DFT results

formula	space group	functional	result	measured
ScAu2In	Fm-3m	r²SCAN	shear modulus G 25 GPa; elastic modulus (E) 71 GPa	-
Gd2Ni2Pb	P4/mbm	r²SCAN	maximum on-site magnetic moment 7.09 μB; magnetic polarization J 1.63 T; magnitude of the spin polarization at the Fermi level 35 %; lowest energy among non-FM spin configurations, referenced to FM 0.0 meV per magnetic atom	-
Na2TiS3	C2/m	GGA-PBE	formation energy per atom -1.3 eV per atom	-
1:2 ordered perovskite barium calcium tantalate	-	r²SCAN	shear modulus G 83 GPa; elastic modulus (E) 206 GPa	-
SrTlCs2Br5	P21/m, No. 11	r²SCAN+rVV10	ρ_calc 4.61 g/cm^3; E_compound − E_competing phases 56 meV atom⁻¹; E_coh 3.37 eV per atom	-
Y2CdO2Cl4	P21/m	r²SCAN	formation energy per atom -2.7 eV per atom	-
CdPd2La2	P4/mbm, No. 127	GGA-PBE	magnetic moment 0.0 Bohr magnetons per atom	-
WICl	P-1, No. 2	r²SCAN+rVV10	magnetic moment 0.0 Bohr magnetons per atom	-
CoF3 (cobaltic fluoride)	P42/mnm, No. 136	r²SCAN+U	E_compound − E_competing phases 30 meV atom⁻¹	-
K2BeS2O8	P-4, No. 81	HSE	calculated minimum direct band gap 7.05 eV; ρ_calc 2.36 g/cm^3; E_compound − E_competing phases 32 meV atom⁻¹	-
Fe5CuS8	C2, No. 5	r²SCAN	formation energy per atom -0.5 eV per atom	-
Cu2BaTe2	Pnma, No. 62	r²SCAN+rVV10	mean atomic volume 25 Å³/atom	-
NbOCl2 (niobium(IV) oxychloride)	C2/c, No. 15	r²SCAN	magnetic moment 0.0 Bohr magnetons per atom	-
AlBeBO4	R3, No. 146	HSE	calculated band gap Eg 7.7 eV	-
ThNF (thorium nitride fluoride)	R-3m, No. 166	r²SCAN+rVV10	shear modulus G 68 GPa; elastic modulus (E) 179 GPa	-
MnBr2 (manganese dibromide)	Pnnm, No. 58	r²SCAN+U+rVV10	maximum on-site magnetic moment 4.54 μB; magnetic polarization J 0.00 T; lowest energy among non-FM spin configurations, referenced to FM -28 meV per magnetic atom	MnBr2 (trigonal, P-3m1): ordered moment 5 μB (for Mn, 1.35 K)